Computed values

CuAu-ordered InGaSb₂ by HSEsol => formation energy -0.20 eV per atom
perovskite CaPbO₃ by r²SCAN => density 7.17 g/cm³, energy above competing phases 17 meV/atom, cohesive energy 4.63 eV/atom
BeAl₂SiN₄ (space group Pmn2₁, No. 31), temperature: 300 by Boltzmann equation in r2SCAN => mean lattice thermal conductivity at 300 K by the Boltzmann equation in r2SCAN 91.37 W/(m K), lattice thermal conductivity in r2SCAN at 300 K in the worst direction 80.8 W/(m K), ratio of the best direction's lattice thermal conductivity to the worst's at 300 K by the Boltzmann equation in r2SCAN 1.21, mean width of the phonons, as a share of their frequency, at 300 K by the Boltzmann equation in r2SCAN 0.27 %, share of the lattice thermal conductivity that is tunnelling between modes at 300 K by the Boltzmann equation in r2SCAN 0.24 %
Hg₂Sn₂Sb₃P (space group C2, No. 5) by HSE06 => calculated band gap 0.00 eV